First-principles data

HfTiO4 (I41md), (110) surface, 7.1 Å film | PBEsol | ⟨dNN⟩ 1.911 angstrom | height difference between the highest and lowest nuclei in the film 6.651 angstrom | shortest nearest-neighbor distance 1.804 angstrom
hexagonal WTaN2 (P-6m2, no. 187), (11-20)-oriented surface, slab thickness = 4.4 Å | PBE | ⟨dNN⟩ 2.106 angstrom | height difference between the highest and lowest nuclei in the film 2.772 angstrom | shortest nearest-neighbor distance 2.067 angstrom
tetragonal NbHf4C5 (I4/mmm, no. 139), (110)-oriented surface, slab thickness = 6.9 Å | PBEsol | ⟨dNN⟩ 2.227 angstrom | height difference between the highest and lowest nuclei in the film 4.635 angstrom | shortest nearest-neighbor distance 2.078 angstrom
NaCl-type BaTe, (110)-oriented surface, slab thickness = 9.8 Å | PBEsol | ⟨dNN⟩ 3.357 angstrom | height difference between the highest and lowest nuclei in the film 7.349 angstrom | shortest nearest-neighbor distance 3.336 angstrom
L12 GaFe3 (Pm-3m, no. 221), (111)-oriented surface, slab thickness = 8.4 Å | PBE | ⟨dNN⟩ 2.529 angstrom | height difference between the highest and lowest nuclei in the film 6.849 angstrom | shortest nearest-neighbor distance 2.508 angstrom
monoclinic AlScN2 (Cm, no. 8), (010)-oriented surface, slab thickness = 5.1 Å | r²SCAN | ⟨dNN⟩ 1.884 angstrom | height difference between the highest and lowest nuclei in the film 3.538 angstrom | shortest nearest-neighbor distance 1.804 angstrom
C54 TiSi2 (Fddd, no. 70), (010)-oriented surface, slab thickness = 12.3 Å | PBEsol | ⟨dNN⟩ 2.504 angstrom | height difference between the highest and lowest nuclei in the film 11.26 angstrom | shortest nearest-neighbor distance 2.476 angstrom
Si3C, thin (11-20)-oriented layer, thickness ~8 Å, Ge replacing the outermost Si atoms | PBEsol | ⟨dNN⟩ 2.004 angstrom | out-of-plane distance between the outermost atoms 8.226 angstrom | distance from a substituent to the closest unsubstituted atom of the slab 2.455 angstrom
orthorhombic NiCoB (Ima2, no. 46), (010)-oriented surface, slab thickness = 7.4 Å | PBEsol | ⟨dNN⟩ 1.994 angstrom | height difference between the highest and lowest nuclei in the film 6.395 angstrom | shortest nearest-neighbor distance 1.917 angstrom
orthorhombic Li2GeO3 (Cmc2_1, no. 36), (100)-oriented surface, slab thickness = 14.4 Å | PBEsol | ⟨dNN⟩ 1.801 angstrom | height difference between the highest and lowest nuclei in the film 12.75 angstrom | shortest nearest-neighbor distance 1.716 angstrom
orthorhombic AlNi2As (Pmc2_1, no. 26), (010)-oriented surface, slab thickness = 5.7 Å | PBE | ⟨dNN⟩ 2.357 angstrom | height difference between the highest and lowest nuclei in the film 4.742 angstrom | shortest nearest-neighbor distance 2.282 angstrom
AgBiPI (R3m), (11-20) surface, 4.1 Å film | PBEsol | ⟨dNN⟩ 2.552 angstrom | height difference between the highest and lowest nuclei in the film 2.339 angstrom | shortest nearest-neighbor distance 2.431 angstrom